Simulation summary

Formula, Space group, Theory, Result, expt.
TmRhSi3, P4/nmm, DFT (r2SCAN), D_calc 7.16 g/cm³; energy above the convex hull of competing phases 161 meV atom⁻¹; DOS at the Fermi level 0.39 per eV per atom, -
stannite Cu2HgGeS4, -, DFT (r2SCAN), D_calc 5.49 g/cm³; energy above the convex hull of competing phases -2 meV atom⁻¹, "density 5.53 g/cm³ (stannite, 300 K, X-ray)"
tetragonal ScPdSb, P4/nmm, r²SCAN+rVV10, D_calc 7.57 g/cm³; cohesive energy 4.83 eV/atom; DOS at the Fermi level 0.158 per eV per atom, -
trigonal RbGa(HPO3)2, P-3m1, DFT (r2SCAN), D_calc 3.03 g/cm³; energy above the convex hull of competing phases 63 meV atom⁻¹; cohesive energy 4.55 eV/atom, -
cubic BaAl2, Fd-3m, DFT-PBE, D_calc 4.13 g/cm³; energy above the convex hull of competing phases 36 meV atom⁻¹; cohesive energy 3.14 eV/atom; DOS at the Fermi level 0.59 per eV per atom, -
monoclinic CaThIr, P2_1/m, r²SCAN+rVV10, D_calc 8.74 g/cm³; cohesive energy 6.01 eV/atom; DOS at the Fermi level 0.756 per eV per atom, -
monoclinic TlBiCl6, C2, vdW-DF3-opt2, D_calc 4.44 g/cm³; energy above the convex hull of competing phases 7 meV atom⁻¹, -
orthorhombic germanium(II) iodide, Pmmn, r²SCAN+D4, D_calc 4.95 g/cm³, -
tetragonal ErOsSi, P4/nmm, DFT (r2SCAN), D_calc 11.29 g/cm³; energy above the convex hull of competing phases 49 meV atom⁻¹; DOS at the Fermi level 0.62 per eV per atom, -
trigonal CaTiCl6, P312, rev-vdW-DF2, D_calc 2.32 g/cm³; energy above the convex hull of competing phases 27 meV atom⁻¹, -
tetragonal Ba2Ir, P4_2/mnm, DFT-PBE, D_calc 6.29 g/cm³; energy above the convex hull of competing phases -26 meV atom⁻¹; cohesive energy 3.79 eV/atom; DOS at the Fermi level 0.68 per eV per atom, -
cubic magnesium thioindate, Fd-3m, DFT (r2SCAN), D_calc 4.03 g/cm³; energy above the convex hull of competing phases -19 meV atom⁻¹; cohesive energy 3.66 eV/atom, "density 4.132 g/cm³ (spinel, X-ray density)"
orthorhombic LaTeBr, Pmmn, r²SCAN+D4, D_calc 4.82 g/cm³; energy above the convex hull of competing phases 85 meV atom⁻¹, -
CsW2P2, I4/mmm, DFT-PBE, D_calc 7.96 g/cm³; energy above the convex hull of competing phases 114 meV atom⁻¹; cohesive energy 5.15 eV/atom; DOS at the Fermi level 0.14 per eV per atom, -
tetragonal LaNiAlGe2, I4mm, DFT (r2SCAN), D_calc 6.55 g/cm³; energy above the convex hull of competing phases 93 meV atom⁻¹; cohesive energy 4.63 eV/atom; DOS at the Fermi level 0.39 per eV per atom, -
orthorhombic strontium lutetium oxide, Pnma, DFT (r2SCAN), D_calc 8.56 g/cm³; energy above the convex hull of competing phases -26 meV atom⁻¹; cohesive energy 6.75 eV/atom, -